Simulation summary

| compound | system | method | remark | result |
|---|---|---|---|---|
| ordered W₀.₅Mo₀.₅Se₀.₅Te₁.₅ | neutral tellurium-site vacancy (site 1 of 3) in a sheet, 36-atom simulation cell | r²SCAN | - | height between the outermost atoms 3.875 Å; mean outward shift of the defect site's first shell of neighbours -0.092 Å; largest shift of a host atom 0.199 Å |
| AuGa2 | (111) film, about 10 Å thick | PBEsol | doubtful | height between the outermost atoms 8.550 Å |